{"compound": "fluorinated m-HfO₂(001) with 7.6 bridging F/nm²", "system": "Si atom (bonded to N and 3 C) of intact adsorbed SiMe3(NMe2), surface coverage 0.95 nm⁻²", "method": "r2SCAN on r2SCAN+rVV10 geometries", "remark": "one of several forms of this termination; the surface is metastable, as it has a lower form", "ground-state partial charge on Si from Bader analysis [e]": 2.84, "Bader charge of Si with the core hole (hole charge included) [e]": 2.00, "increase in the adsorbate's Bader electron population with the core hole (an overestimate of the charge transfer)": 0.10}
{"compound": "silicon carbodiimide nitride (Si₂CN₄)", "space_group": "Aea2, orthorhombic", "system": "Re-on-C substitution", "method": "r2SCAN meta-GGA", "Q_Bader(Re), q = +3 [e]": 2.36, "Q_Bader(Re), q = +2 [e]": 2.10, "Q_Bader(Re), q = +1 [e]": 1.71, "Q_Bader(Re), q = 0 [e]": 1.81, "Q_Bader(Re), q = -1 [e]": 1.69, "Q_Bader(Re), q = -2 [e]": 1.87}
{"compound": "α-quartz SiO₂(0001) surface with a geminal silanol density of 9.7 nm⁻²", "system": "ordered monolayer of the silanetriol C7H10O3Si (O-H* + R-Si(OH)3 → O-Si(OH)2R* + H2O, R = benzyl), molecules packed at 4.87 per nm², 2 to a cell", "method": "rev-vdW-DF2", "remark": "not checked against measurements; the silanes aren't cross-linked; includes a rearrangement of the surface", "ΔE_rxn per molecule (vs uncoated surface + gas, negative if favourable) [eV]": -0.69, "energy change per unit area on reaction of the gas with the uncoated surface (negative if energy is released) [eV/nm²]": -3.4}
{"compound": "GaN(10-10) terminated by one F per top Ga and one H per top N, with 3.0 N/nm² substituted by 3 F apiece", "system": "removal of one surface atom as GaF3(g), 0.99 nm² slab cell", "method": "rev-vdW-DF2//r2SCAN+rVV10", "remark": "not checked against measurements; a rebuilt layer, which a real surface needn't reach; an upper bound", "removal energy at the easiest site found, with any ligands taken from the surface [eV]": 2.32}
{"compound": "TaN(0001) (θ phase), NH-terminated with every next-layer N site filled by NH", "system": "reaction N-H* + SiMe3(NMe2) → N-SiMe3* + HNMe2 (first ligand exchange), in-plane supercell area 0.89 nm²", "method": "r2SCAN+rVV10", "remark": "not checked against measurements; its electronic state is in doubt", "adsorption energy before reaction (negative if bound) [eV]": -0.73, "reaction energy from separated reactants to separated products [eV]": -0.38, "ΔE_rxn from the separated reactants to the adsorbed products, prior to desorption [eV]": -0.83, "desorption energy of the gas-phase product [eV]": 0.45}
{"compound": "amorphous InGaZnO₄ with a surface OH density of 6.9 nm⁻²", "system": "reaction O-H* + GaCl3 → O-GaCl2* + HCl (first ligand exchange), A_cell = 1.16 nm²", "method": "rev-vdW-DF2//r2SCAN+rVV10", "remark": "not checked against measurements; includes a rearrangement of the surface; one patch of a glass that a learned potential made", "reactant adsorption energy (negative if bound) [eV]": -2.01}
{"compound": "beta-silicon nitride", "space_group": "P6₃/m, hexagonal", "system": "defect pair of a Ti-on-Si substitution and a C-on-Si substitution, charge -1, spin 1/2, about Cs symmetry, nucleus: C with 3 N at 1.34 to 1.41 Å, part of the defect, 2.92 Å from the atom with the most spin", "method": "PBEsol on HSE06 geometries", "isotropic ¹³C hyperfine coupling constant [MHz]": 18.6, "¹³C anisotropic hyperfine parameter b (A∥ = a + 2b) [MHz]": -3.82, "atomic spin population (Voronoi partitioning) [electrons]": 0.063}
{"compound": "GaN with SiO₂ films on its polar faces", "system": "O atom (bonded to 2 Si at 1.62 to 1.64 Å with an angle of 128°; 4.0 Å from the defect's centre; 1.4 Å into the amorphous SiO2 from the interface at the N face (000-1) of GaN) at an O vacancy (charge +2; 1.3 Å into the amorphous SiO2 from the interface at the N face (000-1) of GaN) in a stack", "method": "r2SCAN ΔSCF on HSE06 geometries", "remark": "atoms' shifts narrowly missed their lab check; one small model of the interface; includes a wider rearrangement of the stack", "O 1s core-level shift (CLS) referenced to the same atom in the defect-free cell [eV]": 1.25}